Task: estimate the LAK on r2SCAN geometries result for an O atom (of a hydroxyl; neighbours Zn at 2.12 Å (which has 4 O), In at 2.25 Å (5 O), In at 2.40 Å (6 O); H at 0.970 Å; 0.97 Å from the defect) at interstitial H (charge +1; as a hydroxyl; nearest metals In at 2.8 Å, Zn at 2.9 Å, In at 3.0 Å, Zn at 3.0 Å and In at 3.1 Å) in low-density a-InGaZnO4 (ρ = 5.24 g/cm³) (remark: such values missed their lab check; a learned potential made the glass; includes a lasting rearrangement of the glass).
Answer: ¹⁷O QCC (C_Q) -6.19 MHz and η (EFG) 0.04

Task: estimate the DFT-r2SCAN result for an O atom (bonded to 2 In and 1 Ga at 1.81 to 2.14 Å) in amorphous In-Ga-Zn oxide (In:Ga:Zn = 2:2:1) (defect-free, quenched sample 8) (remark: such values missed their lab check; a learned potential made the glass; the sign means little, as η is near 1).
Answer: ¹⁷O QCC (C_Q) 4.22 MHz and η (EFG) 0.91

Task: estimate the DFT-r2SCAN result for an O atom (bonded to 2 In and 1 Zn; 3.93 Å from the defect) at interstitial H (charge -1; as a hydroxyl; nearest metals Zn at 2.4 Å, In at 2.5 Å, Zn at 2.7 Å, Zn at 2.7 Å and In at 2.9 Å) in amorphous In-Ga-Zn oxide (In:Ga:Zn = 2:1:2) (remark: such values missed their lab check; a learned potential made the glass; metals trap two of the electrons, and in HSE06 such forms are almost never as stable as charge +1; includes a lasting rearrangement of the glass).
Answer: ¹⁷O QCC (C_Q) 6.31 MHz and η (EFG) 0.43

Q: What does HSE06 on r2SCAN geometries give for an O atom (bonded to 2 Ga and 1 Zn at 1.88 to 1.99 Å) in amorphous Ga-Zn-O with Ga:Zn = 5:1 (non-defective cell, melt-quench realization 2) (remark: such values missed their lab check; a learned potential made the glass)?
A: The ¹⁷O QCC (C_Q) is 3.06 MHz.

Q: What does DFT-r2SCAN give for an O atom (bonded to 3 Ga at 1.84 to 1.94 Å) in amorphous Ga2O3 (defect-free, quenched sample 3) (remark: such values missed their lab check; a learned potential made the glass)?
A: The ¹⁷O QCC (C_Q) is 4.03 MHz and the η (EFG) is 0.10.

Task: estimate the HSE06 on r2SCAN geometries result for an O atom (bonded to 2 In, 1 Ga and 1 Zn; 3.51 Å from the defect) at an O vacancy (charge 0; the missing O was bonded to 3 In and 1 Zn; nearest metals Zn at 1.7 Å, In at 1.8 Å, In at 2.2 Å, In at 2.6 Å and Zn at 3.5 Å) in amorphous In-Ga-Zn-O (In:Ga:Zn = 2:1:1) (remark: such values missed their lab check; a learned potential made the glass).
Answer: ¹⁷O QCC (C_Q) 2.54 MHz

Q: What does r2SCAN with semicore states give for an O atom (bonded to 2 In and 2 Zn at 1.94 to 2.36 Å) in amorphous In-Zn-O with In:Zn = 1:2 (non-defective cell, melt-quench realization 2) (remark: such values missed their lab check; a learned potential made the glass)?
A: The ¹⁷O QCC (C_Q) is -3.00 MHz.

Q: What does HSE06 on r2SCAN geometries give for an O atom (bonded to 2 In, 1 Ga and 1 Zn at 1.93 to 2.37 Å) in amorphous In-Ga-Zn oxide (In:Ga:Zn = 5:1:3) (defect-free, quenched sample 4) (remark: such values missed their lab check; a learned potential made the glass)?
A: The ¹⁷O QCC (C_Q) is -2.11 MHz.